Computed values

With r2SCAN meta-GGA, we obtain for Au5 La1 (P6/mmm, #191) (cell parameters taken from PuAu$_{5}$) a DOS within ~0.2 eV of E$_{F}$ of 0.485 states/eV per atom, a Hill-averaged shear modulus G$_{H}$ of 29.78 GPa, a modulus of elasticity (Hill average) of 82.99 GPa, a c$_{11}$ of 173.4 GPa, a c$_{12}$ of 107.5 GPa and a c$_{13}$ of 103.9 GPa.
Calculations on SrAuAs (P-6m2) with r2SCAN+D4 yield a DOS within ~0.2 eV of E$_{F}$ of 0.057 states/eV per atom.
With vdW-DF2, we obtain for Ca1 Mg2 Pt1 (Cmcm, #63) a DOS within ~0.2 eV of E$_{F}$ of 0.576 states/eV per atom.
With HSE12s, we obtain for Au2 Sr1 (P6/mmm, #191) a DOS within ~0.2 eV of E$_{F}$ of 0.279 states/eV per atom and an average v$_{F}$ of 9.216 10⁵ m/s.
With WC, we obtain for Re3 Ru1 (P2$_{1}$/m, #11) a DOS within ~0.2 eV of E$_{F}$ of 0.882 states/eV per atom.
With r2SCAN meta-GGA, we obtain for Al1 Ru7 (P-6m2, #187) a DOS within ~0.2 eV of E$_{F}$ of 0.759 states/eV per atom.
With DFT-LDA, we obtain for B2 Ga1 Ge1 Hf4 (P-6m2, #187) (cell parameters taken from Hf$_{4}$GaGeC$_{2}$) a DOS within ~0.2 eV of E$_{F}$ of 0.583 states/eV per atom.
Calculations on Al4 Cu1 Ni1 Pt2 (Cmmm, #65) with WC yield a DOS within ~0.2 eV of E$_{F}$ of 0.299 states/eV per atom.
With DFT-LDA, we obtain for Mn1 Ni1 Sn1 (F-43m, #216) a DOS within ~0.2 eV of E$_{F}$ of 0.497 states/eV per atom, an average v$_{F}$ of 4.825 10⁵ m/s, an electron spin polarization in an energy window around E$_{F}$ of 36.66 % and a maximum local spin moment of 3.019 Bohr magnetons.
Calculations on V7Cu (I4/mmm) with DFT-LDA yield a DOS within ~0.2 eV of E$_{F}$ of 1.205 states/eV per atom.
With DFT (PBEsol), we obtain for Ag5 Pt3 (Cmmm, #65) a DOS within ~0.2 eV of E$_{F}$ of 0.471 states/eV per atom.
Calculations on Ge1 Mn2 Sn1 (I4mm, #107) ((001) biaxial strain, ε = +1%) with r2SCAN-L yield a DOS within ~0.2 eV of E$_{F}$ of 0.748 states/eV per atom, an average v$_{F}$ of 1.248 10⁵ m/s, an E(ε) − E(0) of 1.497 meV atom⁻¹ and an average of the two in-plane principal stresses (tension taken as positive) of 2.262 GPa.